DFT results

At the r2SCAN level, Th2Fe17 (space group R-3m) shows an electronic density of states at the Fermi level N(EF) of 0.63 per eV per atom.
At the r2SCAN+rVV10 level, MgSe2 (space group P6_3/mmc) shows an effective mass of conduction electrons within the a–b plane of 0.15 mₑ and a me* along c of 0.16 mₑ.
At the r2SCAN level, GaVS2 (space group P-6m2) shows an electronic density of states at the Fermi level N(EF) of 0.42 per eV per atom.
According to r2SCAN, KLaSe2 (space group P6_3/mmc) has a bandgap (r2SCAN, SOC not included) of 2.58 eV.
At the r2SCAN level, La4PdSi3 (space group Pmm2) shows a Si 3p electron count per atom (filled states) of 2.8 and an EF-referenced center of mass of the occupied Si 3p partial DOS of -2.43 eV.
At the HSE06 level, Pb(VO)2(PO4)2 (space group P2_1/c) shows a calculated Eg (direct) of 3.77 eV and a bandgap calculated with spin–orbit coupling (SOC) of 3.70 eV.
At the r2SCAN level, Sc2GeTe (space group R-3m) (remark: metallic, and in good metals electrons carry most of the heat) shows an electronic contribution to the thermal conductivity (WF law, PBEsol, 300 K) of 37 W/(m·K), a B/G of 1.58, a vl of 5.07 km s⁻¹, a speed of sound (transverse waves) of 2.97 km s⁻¹, an average elastic wave velocity vm of 3.29 km s⁻¹, a TD of 343 K and a minimum lattice thermal conductivity of 0.75 W/(m·K).
At the r2SCAN level, Rb2ThMo3O12 (space group C2/c) shows an elastic tensor component C11 of 71.6 GPa, an elastic tensor component C12 of 27.7 GPa, an elastic tensor component C13 of 21.8 GPa, an elastic tensor component C22 of 43.2 GPa, an elastic tensor component C23 of 16.8 GPa and an elastic tensor component C33 of 72.0 GPa.